| Formula | Space group | Case | Method | Remark | Result |
|---|---|---|---|---|---|
| zinc blende GaAs | No. 216 | pair made of a copper-on-gallium substitution and an oxygen-on-arsenic substitution (Cu_{Ga}–O_{As}), charge state -1 | r2SCAN | such values missed their lab check, which had only other elements; one k-point can split like atoms by about 0.3 eV | initial-state contribution to the Ga 2p XPS binding-energy shift from the pristine crystal, averaged over 3 atoms 2.8 Å from the defect centre 0.42 eV; initial-state contribution to the Ga 2p XPS binding-energy shift from the pristine crystal, averaged over 2 atoms 4.2 Å from the defect centre -0.40 eV; initial-state contribution to the Ga 2p XPS binding-energy shift from the pristine crystal, averaged over 3 atoms 5.1 Å from the defect centre -0.37 eV |
| zinc-blende GaP | F-43m | vacancy of P, charge +3 | r2SCAN | such values missed their lab check, which had only other elements; one k-point can split like atoms by about 0.3 eV | initial-state contribution to the Ga 2p XPS binding-energy shift from the pristine crystal, averaged over 4 atoms 2.9 Å from the defect centre 1.51 eV; initial-state contribution to the P 2p XPS binding-energy shift from the pristine crystal, averaged over 12 atoms 3.9 Å from the defect centre 0.96 eV |
| wurtzite GaN | P63mc | Cu on Ga's site, charge -2 | r2SCAN | such values missed their lab check, which had only other elements | initial-state contribution to the Ga 2p XPS binding-energy shift from the pristine crystal, averaged over 5 atoms 3.1 Å from the defect centre -0.93 eV; initial-state contribution to the Ga 2p XPS binding-energy shift from the pristine crystal, averaged over 6 atoms 3.2 Å from the defect centre -0.94 eV |